Calculated properties

crystal & symmetry & case & theory & result \\
\hline
V2H & C2/m & -3% biaxial strain in the (001) plane & PBE & distance from hydrogen to the furthest atom in its first coordination sphere 1.799 Å; strain along the (001) plane normal 3.209 % \\
H2MnO2 & C2/m & +1% uniaxial strain along [100] & rev-vdW-DF2 & distance from hydrogen to the furthest atom in its first coordination sphere 0.980 Å; strain averaged over the two transverse directions -0.304 % \\
γ-TiFeH$_2$ & #65 & (001) in-plane biaxial strain of -2.4% & PBE & distance from hydrogen to the furthest atom in its first coordination sphere 1.941 Å \\
MgCdHF$_3$ & #63 & at 6 gigapascals & PBEsol & distance from hydrogen to the furthest atom in its first coordination sphere 1.740 Å; volumetric strain -6.928 % \\
NaOH & Pbcm & +1.5% biaxial strain in the (010) plane & PBEsol & distance from hydrogen to the furthest atom in its first coordination sphere 0.989 Å \\